DFT results

At the DFT (r2SCAN) level, Sr15LaTa7TcO24N8 [P1] shows a net moment of 0.00 μB per atom.

According to DFT (r2SCAN), Ca4Al2Sb2Se3 [P-3m1] has a net moment of 0.00 μB per atom.

At the DFT (r2SCAN) level, RbNaLiTlF6 [P21] shows a net moment of 0.00 μB per atom.

According to DFT (PBEsol), K2Mo2O7 [P-1] has a net moment of 0.00 μB per atom.